When the monoanion [Te(HPO4)(OH)5]⁻ in water solution (octahedral, singlet, ligand bound by 1 phosphoryl O, protonated at phosphoryl O; ligand, in any protonation state: phosphate) is calculated with B3LYP-D4/C-PCM with no outer waters, the bond length from Te to the ligand's phosphoryl O is 1.997 Å, the shortest Te–OH bond length is 1.942 Å and the longest Te–OH bond length is 1.989 Å.